First-principles data

| Formula | Symmetry | Functional | Result |
|---|---|---|---|
| PtGd₂RaO₅ | P4/mbm | r²SCAN | energy above the hull (EAH) 0.0 meV/atom; energy of cohesion 6.12 eV/atom; ρ_calc 10.25 g cm⁻³; DFT+SOC formation energy -2.854 eV/atom |
| K3(B12H12)I | R-3m | r²SCAN | dE_g/dP 134 meV/GPa; calculated volume deformation potential of the band gap a_V -2.19 eV; calculated change in the smallest direct energy gap per unit volumetric strain -2.42 eV; B 16.3 GPa |
| Zn₄AgTi | P4/mmm | r²SCAN | lightness (L*) 79; CIE 1976 a* coordinate 0.00; CIELAB b* -3; C* (CIELAB color) 3 |
| Ga₂PdRhCa | I4̄m2 | r²SCAN | Rh 4d orbital occupancy per atom 8.5; E_F-referenced center of mass of the occupied Rh 4d partial DOS -2.40 eV; Pd 4d orbital occupancy per atom 9.3; E_F-referenced center of mass of the occupied Pd 4d partial DOS -3.56 eV; Ga 4s orbital occupancy per atom 1.3; E_F-referenced center of mass of the occupied Ga 4s partial DOS -6.75 eV |
| CaZnGa3 | I4mm | r²SCAN | reflectance dip wavelength 460 nm; dip reflectance 58 % |
| Al₃Mo₂Y₄C₃ | C2/c | r²SCAN | main component V_zz of the EFG tensor at Mo 7.17 ×10²¹ V/m²; EFG asymmetry (Mo) 0.84; magnitude of e²qQ/h at the Mo site 3.81 MHz; highest Mo NQR frequency 1.03 MHz |
| Ti₃PbBa₄O₁₂ | Im3̄m | r²SCAN | electron DOS mass m_de 0.39 m0; effective DOS N_c (T = 300 K) 6.1e+18 cm⁻³; energy offset of the second conduction band from the first 0.77 eV; hole effective mass m_h* 2.3 m0; density-of-states mass m_d* for holes 6.1 m0; effective density of states in the valence band at room temperature 3.8e+20 cm⁻³ |
| Ta₂BS | P6₃/mmc | r²SCAN | average net Bader charge per Ta atom 1.54 e; average net Bader charge per B atom -1.78 e; average net Bader charge per S atom -1.29 e |